orthorhombic Al2W3O12: theory against experiment

Density. Measurements give 5080 kg/m³, or 5.08 g/cm³. Calculations give 5.06 g/cm³ with r2SCAN, 5 g/cm³ with HSE06 and 5.05 g/cm³ with r2SCAN+U.